Computed values

formula  space group  case  method  electron affinity (EA) [eV]
orthorhombic Rb2Co3S4  Ibam  (112) slab, S termination above Rb, from the bulk band edges  HSE06 hybrid DFT  2.71
La2OSe2  Pnma  (101) surface, ending in Se (out of LaSe) over La (out of LaSe) and Se, from the bulk band edges  r2SCAN+rVV10  3.83